Computed values

Compound & Symmetry & Theory & Result \\
\hline
NpZnSrO$_5$ & C2/c, no. 15 & r2SCAN & calculated min. direct gap 1.95 eV; calculated E$_{gap}$ with SO coupling 1.61 eV \\
CuNa$_2$Cs$_3$As$_2$ & P6$_3$/mmc, no. 194 & HSE06 & calculated min. direct gap 1.02 eV; calculated E$_{gap}$ with SO coupling 0.94 eV \\
Sr2Sn & Pnma & HSE06 & calculated min. direct gap 0.59 eV; calculated E$_{gap}$ with SO coupling 0.56 eV; calculated direct gap E$_g$,dir with spin-orbit coupling included 0.56 eV \\
C$_{15}$H$_{18}$N$_2$O$_4$S & P$\bar{1}$, no. 2 & r²SCAN+rVV10 & calculated min. direct gap 3.21 eV \\
Cs2CeInCl6 & Pmmn & r²SCAN+U & calculated min. direct gap 2.12 eV \\
Co$_3$Se$_4$O$_{10}$Cl$_2$ & C2/m, no. 12 & HSE06 & calculated min. direct gap 4.30 eV \\
Ge$_3$BF$_9$ & P2$_1$/c, no. 14 & HSE06 & calculated min. direct gap 6.39 eV; calculated E$_{gap}$ with SO coupling 6.34 eV \\
VBa$_2$CsCl$_8$ & P2/m, no. 10 & r²SCAN+U+rVV10 & calculated min. direct gap 1.59 eV \\
CrBaTeO$_6$ & C2, no. 5 & HSE06 & calculated min. direct gap 2.89 eV; calculated E$_{gap}$ with SO coupling 2.89 eV \\
ZrAgTlF$_6$ & P312, no. 149 & HSE06 & calculated min. direct gap 5.50 eV; calculated E$_{gap}$ with SO coupling 5.21 eV; calculated direct gap E$_g$,dir with spin-orbit coupling included 5.30 eV \\
YSiTe$_3$ & P$\bar{3}$1m, no. 162 & GW (G0W0@r²SCAN) & calculated min. direct gap 2.09 eV; QP weight at the VBM 0.77; quasiparticle renormalization factor Z at the CBM 0.78; calculated E$_{gap}$ with SO coupling 1.65 eV; calculated direct gap E$_g$,dir with spin-orbit coupling included 1.93 eV \\
Mo$_2$NiTlO$_8$ & P$\bar{3}$m1, no. 164 & HSE06 & calculated min. direct gap 1.16 eV; calculated E$_{gap}$ with SO coupling 0.85 eV \\